Computed values

* orthorhombic molybdenum disilicide [Cmcm]: HSEsol calculated band-gap energy 0.0 eV